Calculated properties

SrV gate on a-HfO₂ | r2SCAN (remark: a learned potential made the glass) | work function of the parted electrode: 2.69 eV | unrelaxed work of separation: 2.58 J/m²
BaW gate on a-Al₂O₃ | r2SCAN (remark: a learned potential made the glass) | work function of the parted electrode: 2.28 eV | unrelaxed work of separation: 2.16 J/m²
SnV gate on a-ZrO₂ | r2SCAN (remark: a learned potential made the glass) | work function of the parted electrode: 4.22 eV | unrelaxed work of separation: 0.980 J/m²
Au₃V gate on a-ZrO₂ | r2SCAN (remark: a learned potential made the glass) | work function of the parted electrode: 4.55 eV | unrelaxed work of separation: 1.19 J/m²
MnPt gate on a-ZrO₂ | r2SCAN (remark: a learned potential made the glass) | work function of the parted electrode: 4.60 eV | unrelaxed work of separation: 2.20 J/m²
CoRh gate on a-ZrO₂ | r2SCAN (remark: a learned potential made the glass) | work function of the parted electrode: 4.72 eV | unrelaxed work of separation: 2.12 J/m²
Mo3Zr on amorphous ZrO2 | r2SCAN (remark: a learned potential made the glass) | work function of the parted electrode: 3.73 eV | unrelaxed work of separation: 3.34 J/m²
NbSi gate on a-HfSiO₄ | r2SCAN (remark: a learned potential made the glass) | work function of the parted electrode: 4.32 eV | unrelaxed work of separation: 0.980 J/m²
CaPt gate on a-Al₂O₃ | r2SCAN (remark: a learned potential made the glass) | work function of the parted electrode: 2.56 eV | unrelaxed work of separation: 1.94 J/m²
Ta₃Bi gate on a-Al₂O₃ | r2SCAN (remark: a learned potential made the glass) | work function of the parted electrode: 4.21 eV | unrelaxed work of separation: 0.415 J/m²
RhZr gate on a-Al₂O₃ | r2SCAN (remark: a learned potential made the glass) | work function of the parted electrode: 3.35 eV | unrelaxed work of separation: 2.98 J/m²
Al₃Ga gate on a-Al₂O₃ | r2SCAN (remark: a learned potential made the glass) | work function of the parted electrode: 4.18 eV | unrelaxed work of separation: 1.58 J/m²